DFT results

Ta_3/β-Si<sub>3</sub>N<sub>4</sub>(10-10), NH<sub>2</sub> density 4.5 nm⁻², NH density 4.5 nm⁻² (energetically best arrangement flat on the substrate) was studied in r2SCAN+rVV10 (remark: the flat form isn't level), where its shortest Ta-Ta distance within the cluster equals 2.45 Å, its shortest distance to a surface N atom equals 2.18 Å, its net Bader charge on the cluster equals 1.02 e, its net Hirshfeld spin moment on the cluster equals 0.8 μB and its adhesion energy against the free cluster frozen in this shape (positive if bound) equals 4.14 eV.